| Formula | Space group | Case | Functional | Result |
|---|---|---|---|---|
| HfNbPd | P4/nmm | on the lattice of HfNbAg | DFT (LDA) | near-Fermi-level density of states (DOS, window half-width ≈ 0.2 eV) 0.816 states/eV per atom |
| Pb2NH | #164 | - | r2SCAN+D3(BJ) | near-Fermi-level density of states (DOS, window half-width ≈ 0.2 eV) 0.221 states/eV per atom; Fermi-surface average of vF 6.101 10⁵ m/s |
| LiCaAs | #139 | - | DFT (r2SCAN) | near-Fermi-level density of states (DOS, window half-width ≈ 0.2 eV) 0.083 states/eV per atom |
| hafnium monoboride (HfB) | #63 | - | WC | near-Fermi-level density of states (DOS, window half-width ≈ 0.2 eV) 0.545 states/eV per atom; Fermi-surface average of vF 4.178 10⁵ m/s |
| Cu4PdSb | #216 | - | DFT (r2SCAN) | near-Fermi-level density of states (DOS, window half-width ≈ 0.2 eV) 0.385 states/eV per atom |
| LaCa | #164 | - | WC | near-Fermi-level density of states (DOS, window half-width ≈ 0.2 eV) 1.567 states/eV per atom; Fermi-surface average of vF 2.246 10⁵ m/s |
| AlNi2Pd | #123 | -1.5% [001] uniaxial strain | DFT-PBEsol | near-Fermi-level density of states (DOS, window half-width ≈ 0.2 eV) 0.886 states/eV per atom; Fermi-surface average of vF 2.633 10⁵ m/s; spin polarization ratio near the Fermi energy -36.84 %; maximum local spin moment 0.297 μ_B; strain energy Es 1.305 meV per atom; applied uniaxial stress (σ > 0 for tension) -2.097 GPa |
| CuLuNO | #123 | - | r2SCAN+rVV10 | near-Fermi-level density of states (DOS, window half-width ≈ 0.2 eV) 0.471 states/eV per atom; Fermi-surface average of vF 3.681 10⁵ m/s |
| HfW2AlN4 | P3m1 | - | DFT (LDA) | near-Fermi-level density of states (DOS, window half-width ≈ 0.2 eV) 0.506 states/eV per atom |
| Cu4TiLi | #216 | keeping the LiZrCu4 lattice | hybrid DFT (HSE06) | near-Fermi-level density of states (DOS, window half-width ≈ 0.2 eV) 0.556 states/eV per atom |
| Zn3AuSc4 | #123 | - | BEEF-vdW | near-Fermi-level density of states (DOS, window half-width ≈ 0.2 eV) 0.801 states/eV per atom |
| ZnNbTi | #44 | keeping the TiNbAl lattice | r2SCAN+SOC | near-Fermi-level density of states (DOS, window half-width ≈ 0.2 eV) 0.652 states/eV per atom; Fermi-surface average of vF 3.458 10⁵ m/s |
| Au5Ag | Cmmm | +1% uniaxial strain along [010] | DFT (LDA) | near-Fermi-level density of states (DOS, window half-width ≈ 0.2 eV) 0.278 states/eV per atom |
| TaLu3N4 | #65 | - | DFT (r2SCAN) | near-Fermi-level density of states (DOS, window half-width ≈ 0.2 eV) 0.205 states/eV per atom |
| ZnNbTi2 | #225 | - | hybrid DFT (HSE06) | near-Fermi-level density of states (DOS, window half-width ≈ 0.2 eV) 0.776 states/eV per atom; Fermi-surface average of vF 3.732 10⁵ m/s |
| Al2Ti | #65 | [100]–[001] shear strain: +4.5% | DFT (LDA) | near-Fermi-level density of states (DOS, window half-width ≈ 0.2 eV) 0.435 states/eV per atom; strain energy Es 10.17 meV per atom; σ_shear 4.810 GPa |